Simulation summary

Y₂SiS [I4₁/amd, No. 141], Cl incorporated on the S sublattice (Cl(S)), dopant: Cl, 25% / WC / electronic DOS in a window of about ±0.4 eV centered on the Fermi energy 0.216 states/eV per atom
Pt9Sn2Bi [P4/mmm], neutral Pt vacancy (site 1 of 4), 24-atom cell / r²SCAN+SOC / electronic DOS in a window of about ±0.4 eV centered on the Fermi energy 0.457 states/eV per atom